First-principles data

alpha-Al2O3 (R-3c), N on O's site next to Si on Al's site, charge +1, spin 1/2, about C1 symmetry / HSE06 hybrid DFT / total spin population on the Al atoms 0.02 electrons / total spin population on the N atoms 0.82 electrons / total spin population on the O atoms 0.16 electrons / total spin population on the Si atoms 0.00 electrons